First-principles data

Q: What does DFT (r2SCAN) give for an O atom (bonded to 3 In and 1 Zn at 1.94 to 2.39 Å) in a-InGaZnO4 model prepared by cooling at 3 K/ps (pristine, quenched model 7) (remark: such values missed their lab check; a learned potential made the glass)?
A: The electric quadrupole coupling constant C_Q of the O-17 nucleus is 2.34 MHz and the EFG asymmetry parameter η is 0.54.